{"formula": "amorphous InGaZnO4 of low density (5.24 g/cm³)", "case": "In atom (neighbours O at 2.07, 2.11, 2.22, 2.22 and 2.29 Å; nearest metal Ga at 2.79 Å; 5.17 Å from the defect) at an O vacancy (charge +1; the missing O was bonded to 1 In, 1 Ga and 1 Zn; nearest metals Ga at 1.6 Å, Zn at 2.4 Å, In at 3.3 Å, Zn at 3.3 Å and Zn at 3.4 Å)", "xc": "r2SCAN", "remark": "not checked against measurements; a learned potential made the glass; this method's Ga and In couplings were 30 to 70% too small in two measured radicals; the isotropic part lacks core polarization; this form is never the stable one in HSE06", "¹¹⁵In Fermi contact hyperfine coupling [MHz]": 68.4, "¹¹⁵In hyperfine coupling tensor principal component (smallest in magnitude) [MHz]": 67.6, "principal value of A(¹¹⁵In) with the second-largest magnitude [MHz]": 67.7, "A_max(¹¹⁵In) (hyperfine principal value of largest magnitude) [MHz]": 69.9}